Computed values

HfZr3S8 (P2/m) was studied in r2SCAN+D3(BJ), where its lattice constant a equals 8.619 Å, its b equals 3.663 Å and its unit cell dimension c equals 8.656 Å.
Within PBEsol, a Sn-on-Ni substitution in ilmenite nickel titanium trioxide (Sn doping level: 12.5%) (remark: not the ground state) is found to have a total spin moment per cell of 12 μB and a maximum local spin moment of 1.397 μB.
Within r2SCAN, Co3Pd (I4/mmm) is found to have a DOS near E_F (about ±0.2 eV) of 0.679 states/eV per atom, an avg. Fermi velocity v_F of 4.227 10⁵ m/s, an electron spin polarization in an energy window around E_F of -62.74 % and a maximum local spin moment of 2.084 μB.
Within r2SCAN+D3(BJ), a sheet of GaSF (P3m1) (4 layers) (remark: doubtful) is found to have a work function Φ of 2.85 eV.
Within r2SCAN, a La-on-Ca substitution in rhombohedral CaC6 (1 out of 8) is found to have a lattice constant a of 4.327 Å, a unit cell dimension c of 13.57 Å, an average of the 12 shortest interatomic distances from the doping site of 2.742 Å and a relative change in volume per atom of 1.284 %.
A (001) thin film of iron monoarsenide (approx. thickness 9 Å, Sb instead of the outermost As) was studied in PBEsol, where its work function Φ equals 4.82 eV.
Within r2SCAN, Ti2V2ZnAlC2 (Imm2) is found to have a mean Ti–neighbor distance (3 nearest neighbors) of 2.086 Å.
Within PBEsol+DMFT, a HfW2TiO8(010) slab (Imm2) (thickness t = 10.2 Å) is found to have a calculated energy gap of 0.00 eV.
Zn3S2Te (P6_3mc) was studied in Stillinger-Weber (force field) (remark: without LO-TO splitting), where its highest optical phonon frequency at Γ equals 445 1/cm.
Within MACE-MPA-0 (machine-learned potential), a neutral In monovacancy (site 3 of 3) in Au7In6Sb2 (P-3m1) (supercell size: 45 atoms, reference: pure elements) is found to have an E_f of 0.75 eV.
Cu2ZnSiSe2Te2 (Fmm2) was studied in PET-OMAD-S (machine-learned potential), where its E_f equals -0.24 eV per atom.
A neutral Y monovacancy (3-fold site) in Y5Pd2Ag (Fmmm) (supercell size: 32 atoms, reference: pure elements) was studied in optB88-vdW (remark: doubtful: it includes the strain energy of another functional's geometry), where its E_f equals 1.83 eV.
Within PET-OMat-S+D3(BJ) (machine-learned potential), Ba2CuAgNi2F12 (C2) is found to have a highest Γ-point phonon frequency of the simulation cell of 449.8 1/cm.
Within PBEsol, MnCoPtGa (F-43m) is found to have a total magnetic moment per atom of 1.25 μ_B/atom.
Within r2SCAN, a MnIr2Al4(0001) slab (R-3m) (thickness t = 13.4 Å) is found to have an average distance from each atom to its closest neighbor of 2.507 Å, a slab thickness between the outermost nuclei of 11.76 Å and a shortest interatomic contact of 2.470 Å.
Within HSE06, a neutral Cu monovacancy in AgCu2I4 (P-42m) (28-atom supercell) is found to have a DOS near E_F (about ±0.4 eV) of 0.736 states/eV per atom.
a VCoAs(001) slab (Pnma) (thickness t = 3.4 Å) was studied in r2SCAN (remark: doubtful: it includes the strain energy of another functional's geometry), where its surface energy γ equals 1.82 J/m2.
The (010) surface of Mg2Cd2ZnS5 (Cm) (6.0 Å film) was studied in HSE06, where its calculated energy gap equals 3.46 eV.
a NaLi2AgI4(100) slab (I-42m) (thickness t = 9.9 Å) was studied in PET-MAD-S 1.6+D3(BJ) (machine-learned potential), where its surface energy γ equals 0.41 J/m2.
Nb5Ru3 (P4/mmm) was studied in vdW-DF3-opt2, where its DOS near E_F (about ±0.4 eV) equals 1.144 states/eV per atom.
Within HISS, a Ba2BiI(10-10) slab (R-3m) (thickness t = 13.1 Å) (remark: doubtful: it includes the strain energy of another functional's geometry) is found to have a surface energy γ of 0.63 J/m2.
A neutral Mn monovacancy in MnFeGe (P-62m) (27-atom supercell) was studied in PBEsol, where its DOS near E_F (about ±0.4 eV) equals 0.876 states/eV per atom, its electron spin polarization in an energy window around E_F equals -15.87 %, its total spin moment per cell equals 37.58 μB and its maximum local spin moment equals 2.953 μB.
Within r2SCAN, S substituting for C in CaMo2Ge2C (P4/mmm) (1 in 4) is found to have a lattice constant a of 4.237 Å, a unit cell dimension c of 5.750 Å, an average of the 4 shortest interatomic distances from the doping site of 2.404 Å and a relative change in volume per atom of 3.636 %.
The (001) surface of VNbO4 (I41/a) (7.6 Å film) was studied in HISS, where its CBM depth below vacuum equals 4.00 eV.